Calculated properties

## Ga5CoTi (#123), H interstitial
DFT-r2SCAN results
H binding energy (one added atom): -0.89 eV
effective volume of one added hydrogen atom: 3.6 Å^3
change in total magnetic moment of the cell on adding one H atom: 0.00 μB

## LaRh4B4 (P42/n), interstitial H
DFT-r2SCAN results
H binding energy (one added atom): -0.59 eV
effective volume of one added hydrogen atom: 2.7 Å^3
change in total magnetic moment of the cell on adding one H atom: 0.00 μB

## SnNb2B (#194), H interstitial
DFT-r2SCAN results
H binding energy (one added atom): -0.40 eV
effective volume of one added hydrogen atom: 3.1 Å^3
change in total magnetic moment of the cell on adding one H atom: 0.00 μB

## Ti3CuAl8 (P4/mmm), interstitial H
DFT-r2SCAN results
H binding energy (one added atom): -0.56 eV
effective volume of one added hydrogen atom: 2.3 Å^3
change in total magnetic moment of the cell on adding one H atom: 0.00 μB

## InNi6Sb (#139), H interstitial
DFT-r2SCAN results
H binding energy (one added atom): 0.54 eV
effective volume of one added hydrogen atom: 1.0 Å^3
change in total magnetic moment of the cell on adding one H atom: -1.15 μB

## MoNbSi4 (#181), H interstitial
DFT-r2SCAN results
H binding energy (one added atom): -1.05 eV
effective volume of one added hydrogen atom: 2.5 Å^3
change in total magnetic moment of the cell on adding one H atom: 0.00 μB

## Ni3Sc (#166), H interstitial
DFT-r2SCAN results
H binding energy (one added atom): -0.03 eV
effective volume of one added hydrogen atom: 3.1 Å^3
change in total magnetic moment of the cell on adding one H atom: -0.53 μB

## SrYPd2 (P4/mmm), interstitial H
DFT (LDA) results
H binding energy (one added atom): 0.67 eV
effective volume of one added hydrogen atom: 1.9 Å^3
change in total magnetic moment of the cell on adding one H atom: 0.00 μB

## ThAl3 (P63/mmc), interstitial H
DFT-r2SCAN results
H binding energy (one added atom): -0.19 eV
effective volume of one added hydrogen atom: 0.5 Å^3
change in total magnetic moment of the cell on adding one H atom: 0.00 μB

## Pd5Mg (#123), H interstitial
DFT-r2SCAN results
H binding energy (one added atom): 0.40 eV
effective volume of one added hydrogen atom: 2.7 Å^3
change in total magnetic moment of the cell on adding one H atom: 0.00 μB